| Crystal | Space group | Functional | Theoretical band gap [eV] |
|---|---|---|---|
| Al2Cr3O12 (aluminum chromate) | R-3 | r2SCANh | 3.5 |
| BiSe2 (bismuth diselenide) | C2/m | optB86b-vdW | 0.6 |
| SrSn | Cmcm | HSE06 | 0.0 |
| Cu2SiO3 | P63/m | HSE06 | 2.6 |